| compound | symmetry | case | experimental value | method | remark | result |
|---|---|---|---|---|---|---|
| AlN | F-43m | - | AlN (P63mc): shear modulus 127 GPa (ceramic), Poisson's ratio 0.24 (ceramic, 298 K, hot-pressed); AlN (hexagonal, P63mc): Young's modulus 350 GPa (ceramic) | DFT-PBEsol | - | modulus of rigidity (Hill average) 119.7 GPa; polycrystalline Young's modulus (Hill) 299.9 GPa; elastic tensor component C11 288.5 GPa; elastic tensor component C12 159.0 GPa; elastic tensor component C44 180.5 GPa; isotropic Poisson ratio (VRH) 0.253 |
| Na14Mn2O9 | P-3 | - | - | HSE03 | - | calculated energy gap between occupied and unoccupied states 1.508 eV; highest spin moment of any atom 4.427 Bohr magnetons |
| Zr6CN5 | P2/m | - | - | DFT (LDA) | - | density of states within about 0.4 eV of the Fermi energy 0.296 states/eV per atom |
| cubic BaF2 | - | Cs dopant on a Ba site, with 25% cesium | - | DFT-PBEsol | - | total magnetic moment per cell 1 Bohr magnetons; highest spin moment of any atom 0.119 Bohr magnetons |
| In2Al3As5 | Imm2 | (100) surface, 6.2 Å film | - | DFT (LDA) | - | VBM depth below vacuum 5.29 eV |
| InGa2Al3N6 | P3m1 | Si dopant on a N site (site 6 of 6), 1-in-18 replacement | - | DFT-PBEsol | - | total magnetic moment per cell 1 Bohr magnetons; highest spin moment of any atom 0.196 Bohr magnetons |
| InSc3Al2N6 | Cm | - | - | DFT-PBE | doubtful | hole conductivity effective mass (directional harmonic mean) 4.439 m_e |
| LiMg2Sn | Cm | (010) slab, 4.9-Å-thick slab | - | DFT (LDA) | - | density of states within about 0.2 eV of the Fermi energy 0.468 states/eV per atom |
| WMoSe4 | P-6m2 | - | - | r2SCAN+D3(BJ) | - | bulk modulus 53 GPa |
| MgZnSn6O8 | - | two-dimensional (2D) nanosheet | - | DFT-PBE | doubtful: it includes the strain energy of another functional's geometry | E_f -1.33 eV atom⁻¹ |
| InAlGaN3 | Cm | - | - | PET-OMat-S+D3(BJ) (machine-learned potential) | - | isotropic aggregate VP 7.016 km s⁻¹; polycrystalline shear wave velocity 3.919 km s⁻¹; Debye temperature ΘD from the average sound velocity 560.9 K |
| ZrSeTe | P3m1 | two-dimensional (2D) nanosheet, thickness of 3 layers | - | DFT (LDA) | doubtful | vacuum work function 5.13 eV |
| TlIn2P3 | P3m1 | (11-20) slab, 8.4-Å-thick slab | - | DFT-PBEsol | - | average nearest-neighbor distance 2.534 Å; film thickness measured between the outermost atomic centers 6.931 Å; minimum nearest-neighbour distance 2.511 Å |
| Sc2InN3 | I4/mmm | - | - | DFT-PBE | - | volume per atom 12.1 Å3/atom |
| KCl | Pm-3m | Cs dopant on a K site, 1-in-16 replacement | - | MACE-MPA-0 (machine-learned potential) | - | energy of substitution 0.14 eV |
| Fe3Co | Pmma | (100) slab, 7.9-Å-thick slab | - | DFT (LDA) | doubtful: it includes the strain energy of another functional's geometry | specific surface energy 3.02 J/m² |
| TiN | - | (110)-oriented film, ca. 9 Å thick, outermost titanium exchanged for tantalum | - | revPBE | - | density of states within about 0.2 eV of the Fermi energy 0.449 states/eV per atom; spin polarization near the Fermi level 6.25 %; highest spin moment of any atom 0.165 Bohr magnetons |
| Heusler ScCu2In | Fm-3m | (110) surface, 8.9 Å film | - | DFT-PBEsol | - | average nearest-neighbor distance 2.702 Å; film thickness measured between the outermost atomic centers 6.934 Å; minimum nearest-neighbour distance 2.695 Å |
| CdSb | Pbca | (001) slab, 8.7-Å-thick slab | - | DFT-r2SCAN | - | VBM depth below vacuum 4.66 eV |
| IrPtSi2 | P21/m | - | - | DFT (LDA) | - | density of states within about 0.4 eV of the Fermi energy 0.166 states/eV per atom |
| NbWS3Se | P3m1 | As dopant on a S site (site 2 of 3), 1-in-12 replacement | - | PBE+D3(BJ) | doubtful | density of states within about 0.4 eV of the Fermi energy 0.496 states/eV per atom |
| TiAlO3 | R3c | - | - | DFT-PBEsol | - | volume per atom 9.5 Å3/atom |
| SrCaZnWO6 | Pc | - | - | vdW-DF-C09 | - | CBM effective mass 2.00 m_e |
| Sn4Si4C5Ge3 | Pm | neutral Sn vacancy (site 1 of 4), supercell of 32 atoms | - | DFT-r2SCAN | - | density of states within about 0.4 eV of the Fermi energy 0.173 states/eV per atom |